According to r2SCAN+rVV10, an isolated sheet of Pb₂CdO₂I₂ (space group C2/m) (1 layer) (remark: doubtful) has an orientationally averaged effective hole mass (harmonic average) of 0.819 m_e.
At the DFT (LDA) level, AlIn₂GaP₃Sb (space group Pm) shows an orientationally averaged effective hole mass (harmonic average) of 0.141 m_e.
At the MS-PBEl level, CsK2I2Br (space group Cmmm) (remark: doubtful) shows an orientationally averaged effective hole mass (harmonic average) of 1.241 m_e.
According to SG4, Mg2AlGa3O8 (space group R-3m) has an orientationally averaged effective hole mass (harmonic average) of 1.413 m_e, a polycrystalline shear modulus in the Voigt-Reuss-Hill approximation of 81.85 GPa, a polycrystalline Young's modulus (Hill) of 213.2 GPa, an ω_max(Γ) of the simulation cell of 692.7 cm⁻¹, an energy relative to the composition-weighted average of MgAl₂O₄ and MgGa₂O₄ in their Fd3̄m forms of 5.360 meV/atom and a Poisson's ratio from the Hill-averaged bulk and shear moduli of 0.302.
According to EV93, BaSrBi₄O₈ (space group Cm) (remark: doubtful) has an orientationally averaged effective hole mass (harmonic average) of 1.581 m_e.
At the DFT-r2SCAN level, Mg₃HgO₂S₂ (space group C2) shows an orientationally averaged effective hole mass (harmonic average) of 3.333 m_e, a polycrystalline shear modulus in the Voigt-Reuss-Hill approximation of 25.55 GPa, a polycrystalline Young's modulus (Hill) of 69.36 GPa, an energy relative to the composition-weighted average of Hg₂OS and Mg₂OS in their I4̄2d forms of -23.21 meV/atom, a Poisson's ratio from the Hill-averaged bulk and shear moduli of 0.357 and a polycrystalline longitudinal elastic wave velocity vl of 5.125 km/s.
At the rVV10 level, an isolated sheet of In₂SiS₂Se (space group P1̄) (2 layers) shows an orientationally averaged effective hole mass (harmonic average) of 1.387 m_e.
At the DFT-PBEsol level, Al₅P₄Sb (space group Cm) shows an orientationally averaged effective hole mass (harmonic average) of 0.339 m_e, a polycrystalline shear modulus in the Voigt-Reuss-Hill approximation of 41.38 GPa, a polycrystalline Young's modulus (Hill) of 105.5 GPa, a Poisson's ratio from the Hill-averaged bulk and shear moduli of 0.275 and an empirically predicted hardness HV of 6.248 GPa.
According to DFT-r2SCAN, In2AlPSbAs (space group Pm) has an orientationally averaged effective hole mass (harmonic average) of 0.119 m_e, an optical transition energy (median) of 3.974 eV and an energy relative to the composition-weighted average of In₂AlPAs₂ and In₂AlPSb₂ in their Pm forms of 4.465 meV/atom.
According to DFT (LDA), AgBi2O3F (space group P21/m) has an orientationally averaged effective hole mass (harmonic average) of 1.202 m_e.
According to r2SCAN+rVV10, an isolated sheet of ScOCl (space group Pmmn) (3 layers) (remark: doubtful) has an orientationally averaged effective hole mass (harmonic average) of 0.776 m_e.
According to TASK, Al₅GaS₆ (space group Cm) has an orientationally averaged effective hole mass (harmonic average) of 1.325 m_e.
At the DFT-PBEsol level, CsMgP (space group P4/nmm) (remark: doubtful) shows an orientationally averaged effective hole mass (harmonic average) of 0.837 m_e.
At the HSE06+D3(BJ) level, Ti₂Pt₂S₆TeSe (space group P1) shows an orientationally averaged effective hole mass (harmonic average) of 0.624 m_e.
According to rVV10, Mg₂Ga₂S₂Se₃ (space group P3̄m1) has an orientationally averaged effective hole mass (harmonic average) of 0.419 m_e, a polycrystalline shear modulus in the Voigt-Reuss-Hill approximation of 21.91 GPa, a polycrystalline Young's modulus (Hill) of 55.82 GPa, a single-crystal elastic constant C11 of 93.73 GPa and a single-crystal elastic constant C12 of 33.42 GPa.
At the r2SCAN+D3(BJ) level, a sheet of HfZr3Se8 (space group R-3m) (1 layer) shows an orientationally averaged effective hole mass (harmonic average) of 0.198 m_e.